At the spin-polarised G0W0 from HSE06 (with r2SCAN+U's spin-orbit coupling added) level, ZnCrB$_2$O$_6$ (space group R$\bar{3}$) (start: HSE06) shows a SOC-corrected G₀W₀ bandgap (HSE06 starting point) of 2.32 eV, a CBM spin splitting (G0W0+SOC, HSE06 starting point) of 1.54 eV and an E(lowest empty d) − E$_{CBM}$ (G₀W₀/HSE06 + SOC) of 0.00 eV.